Simulation summary

Formula; Space group; System; Theory; Remark; Result
HfCl₄ on low-cristobalite SiO₂(101) with OSiMe3 and OH densities of 2.4 and 2.4 per nm², respectively; -; adsorbed without dissociation, 0.61/nm²; RPA@PBEsol//r²SCAN+rVV10; "not checked against measurements; distant slab atoms move, so it may depend on the cell's size; one of several forms of this termination"; adsorption energy (negative if bound) -0.68 eV
MoCl₅ adsorbed on AlN(0001) with NH₂ on 3/4 of the top Al atoms and NH₃ on the remaining 1/4; -; adsorbed without dissociation, 1.00/nm²; rev-vdW-DF2//r²SCAN+rVV10; "not checked against measurements; the gap nearly closes, so it's sensitive to the cell and method; the slab has an unscreened polarization field; at best metastable, as a reacted form is lower in r2SCAN+rVV10"; adsorption energy (negative if bound) -0.59 eV
InGaZnO₄; P2/m; In vacancy (VIn), cation-ordered structure, In site coordinated by 6 O, average distance 2.19 Å, total magnetic moment 1 μB for q = 0 and 2 μB for q = -1, metastable configuration for q = 0; HISS; "may be a broken-symmetry spin state; one charge is never the lowest (negative U)"; "mass-weighted displacement ΔQ between the charge states (0/-1) 3.62 amu^½ Å; largest displacement of an atom between the charge states (0/-1) 0.24 Å"
β-Si₃N₄(0001) with surface densities of 6.0 nm⁻² for NH₂ and 6.0 nm⁻² for NH; -; band of the antisymmetric N-H stretch of weakly hydrogen-bonded NH2 bonded to Si (3 modes per cell) at the reacting site before the step N-H* + HfCp(NMe2)3 → N-Hf(C5H5)(NMe2)2* + HNMe2, 1.5 nm² surface cell; r²SCAN+rVV10; such values missed their lab check in r2SCAN+rVV10; "harmonic wavenumber (intensity-weighted mean) 3600 cm-1; harmonic wavenumber with D in place of H 2654 cm-1"
SrF₂(111) facet; -; reaction Sr* + 2 F* + CH3OH(g) → Sr vacancy + SrF(OCH3)(g) + HF(g) at a top Sr atom (originally bonded to 7 F), 1.29 nm² supercell; r²SCAN+rVV10; this method missed its lab check on which materials etch; overall reaction energy per atom removed 7.51 eV
OH-terminated amorphous Al₂O₃ (7.2 OH nm⁻²); -; full inhibitor layer of FC6H4NH2 (bound by FC6H4NH2 + OH* → C6H5NF* + H2O), inhibitor coverage 3.6 nm⁻² (molecules), 1.11 nm² cell; r²SCAN+rVV10; "one patch of a glass that a learned potential made; the full layer is unfavourable at 200 °C and 100 Pa; the slab has a lower form"; diameter of the widest opening once the most weakly held molecule is removed 3.0 Å
molybdenum–silver neutral-atom pair in isolation; -; lowest-energy electronic solution found, vs. two non-interacting atoms; scalar-relativistic CCSD(T); not checked against measurements; "interaction energy (1.6 Å apart) 15.71 eV; interaction energy (2 Å apart) 1.826 eV; interaction energy (2.2 Å apart) -0.199 eV; interaction energy (2.4 Å apart) -1.046 eV"
the second transition state in the aqueous cleavage of the Si-N bond of Si(OH)F2-NHSiH3 (a cluster model of silicon nitride) by H3PO4; -; "3 further explicit waters, etchant at 1 mol/L, associative path; at this point: H transfer"; ωB97M-V/SMD//B3LYP-D4; -; "Si-N Wiberg bond order (bond to the leaving group) 0.65; intrinsic atomic orbital charge on the central Si 1.93 e; intrinsic atomic orbital charge on the leaving N -1.11 e"
0.25 ML O(hcp)/Ru(0001)-(2×2); -; "C atom (in C2H6ClSi; bonded to 3 H and Si; one of 2 alike) of reacted SiMe2Cl2 (split into C2H6ClSi (on O and Ru) and Cl (on Ru)), coverage 0.99 × 10¹⁴ cm⁻²"; r²SCAN on r²SCAN+rVV10 geometries; other products may be lower; Bader charge of C (ground state) -0.77 e
protolysis transition state (MoCl₄ + CH₃CH(CH₃)OH → Mo(CH₃CH(CH₃)O)Cl₃ + HCl, gas phase); -; along the triplet reaction path; ωB97X-D3(BJ); -; "magnitude of the imaginary frequency 805 cm-1; total Hirshfeld charge on the first reactant's atoms -0.11 e; net spin population on the first reactant's atoms 1.95"
Hf₀.₂₅Zr₀.₇₅O₂:Ge (6.25 cat%) in the monoclinic P21/c phase; -; zero stress, one Zr₂₃Hf₇Ge₂O₆₄ special quasirandom structure (SQS); r²SCAN+rVV10; -; "monoclinic angle 98.8 degrees; volume per cation site 34.72 Å³"
C₂H₅ + O → C₂H₄ + OH reaction with all species adsorbed on Co(0001); -; -; optB88-vdW//rev-vdW-DF2; the same calculation in rev-vdW-DF2 missed its lab check; activation barrier from the separately adsorbed reactants 1.00 eV